With r²SCAN+U, we obtain for Suzuki-type VLi6Cl8 a √⟨u²⟩ per Cartesian component for Li at 298 K of 0.167 Å, a √⟨u²⟩ per Cartesian component for V at 298 K of 0.101 Å and a √⟨u²⟩ per Cartesian component for Cl at 298 K of 0.117 Å.

With DFT-r2SCAN, we obtain for cesium lithium chromate (P21/c) a √⟨u²⟩ per Cartesian component for Cs at 298 K of 0.161 Å, a √⟨u²⟩ per Cartesian component for Li at 298 K of 0.143 Å, a √⟨u²⟩ per Cartesian component for Cr at 298 K of 0.122 Å and a √⟨u²⟩ per Cartesian component for O at 298 K of 0.172 Å.

With r²SCAN+rVV10, we obtain for Sr3Te2Se (Immm) a √⟨u²⟩ per Cartesian component for Sr at 298 K of 0.106 Å, a √⟨u²⟩ per Cartesian component for Te at 298 K of 0.101 Å and a √⟨u²⟩ per Cartesian component for Se at 298 K of 0.104 Å.

Calculations on CuLaBaTe2Se (Cmcm) with r²SCAN+rVV10 yield a √⟨u²⟩ per Cartesian component for Ba at 298 K of 0.111 Å, a √⟨u²⟩ per Cartesian component for La at 298 K of 0.094 Å, a √⟨u²⟩ per Cartesian component for Cu at 298 K of 0.169 Å, a √⟨u²⟩ per Cartesian component for Te at 298 K of 0.100 Å and a √⟨u²⟩ per Cartesian component for Se at 298 K of 0.097 Å.

Calculations on quadruple perovskite DyCu3Fe4O12 (Im-3) with r²SCAN+U yield a √⟨u²⟩ per Cartesian component for Dy at 298 K of 0.089 Å, a √⟨u²⟩ per Cartesian component for Cu at 298 K of 0.060 Å, a √⟨u²⟩ per Cartesian component for Fe at 298 K of 0.062 Å and a √⟨u²⟩ per Cartesian component for O at 298 K of 0.074 Å.

Calculations on the barium gallium tantalum oxide Ba4GaTaO8 (Cmmm) with DFT-r2SCAN yield a √⟨u²⟩ per Cartesian component for Ba at 298 K of 0.080 Å, a √⟨u²⟩ per Cartesian component for Ga at 298 K of 0.072 Å, a √⟨u²⟩ per Cartesian component for Ta at 298 K of 0.060 Å and a √⟨u²⟩ per Cartesian component for O at 298 K of 0.088 Å.

Calculations on ZrAl3-type Pd3In (I4/mmm) with DFT-r2SCAN yield a √⟨u²⟩ per Cartesian component for Pd at 298 K of 0.081 Å and a √⟨u²⟩ per Cartesian component for In at 298 K of 0.078 Å.

Calculations on the barium aluminum fluoride BaAlF6 (R-3m) with DFT-r2SCAN yield a √⟨u²⟩ per Cartesian component for Ba at 298 K of 0.112 Å, a √⟨u²⟩ per Cartesian component for Al at 298 K of 0.102 Å and a √⟨u²⟩ per Cartesian component for F at 298 K of 0.144 Å.

Calculations on the zirconium silicide ZrSi64 (P-43m) with DFT-r2SCAN yield a √⟨u²⟩ per Cartesian component for Zr at 298 K of 0.063 Å and a √⟨u²⟩ per Cartesian component for Si at 298 K of 0.078 Å.

Calculations on the silver hafnium fluoride Ag2HfF6 (P-62m) with DFT-r2SCAN yield a √⟨u²⟩ per Cartesian component for Ag at 298 K of 0.127 Å, a √⟨u²⟩ per Cartesian component for Hf at 298 K of 0.082 Å and a √⟨u²⟩ per Cartesian component for F at 298 K of 0.116 Å.

With r²SCAN+rVV10, we obtain for Cs2GeCl6 (Fm-3m) a √⟨u²⟩ per Cartesian component for Cs at 298 K of 0.152 Å, a √⟨u²⟩ per Cartesian component for Ge at 298 K of 0.132 Å and a √⟨u²⟩ per Cartesian component for Cl at 298 K of 0.150 Å.

With DFT-r2SCAN, we obtain for AgSm3SiS7 (P63) a √⟨u²⟩ per Cartesian component for Ag at 298 K of 0.105 Å, a √⟨u²⟩ per Cartesian component for Sm at 298 K of 0.086 Å, a √⟨u²⟩ per Cartesian component for Si at 298 K of 0.080 Å and a √⟨u²⟩ per Cartesian component for S at 298 K of 0.088 Å.